Mg4InGaNb2N8 (Pm, monoclinic) / MACE-MPA-0 (machine-learned potential) / ΔHf -0.8 eV/atom
Ni2AuZn3 (P4/mmm, tetragonal) / MACE-MPA-0 (machine-learned potential) (remark: doubtful: it relaxed to a cell whose proportions differ from the given one's by over 8%) / ΔHf -0.2 eV/atom
Zn3S2Te (P3m1, trigonal) / rSCAN (remark: doubtful: it includes the strain energy of another functional's geometry) / ΔHf -0.8 eV/atom
NbW3Ti2C3 (P3m1, trigonal) / r²SCAN-L (remark: doubtful: it includes the strain energy of another functional's geometry) / ΔHf -0.4 eV/atom